Calculated properties

1. (010) monoclinic Al₅PAs₃Sb surface [Cm, monoclinic], 8.1 Å thick layer: HSE06@PBE calculated Eg^dir 1.848 eV
2. beta-Si3N4 [P63/m], O substituting for N (site 1 of 2), 1 in 16: DFT (PBEsol) (remark: doubtful) net spin magnetic moment per cell 0.000 Bohr magnetons, maximum spin magnetic moment on a single atom 0.000 Bohr magnetons